DFT results

Q: What does r2SCAN on HSE06 geometries give for Os at the Ti position in rutile TiO$_2$ in P4$_2$/mnm (charge +1, spin 3/2, about D2h symmetry, nucleus: Ti with 6 O at 1.91 to 2.01 Å, 3.6 Å from the atom with the most spin, mean of 4 alike) (remark: hardly checked against measurements for such a metal; in a test radical the isotropic part was over 25% off the all-electron value)?
A: The isotropic part of the ⁴⁷Ti hyperfine tensor is -0.33 MHz and the ⁴⁷Ti anisotropic hyperfine coupling b (A∥ = a + 2b) is -0.20 MHz.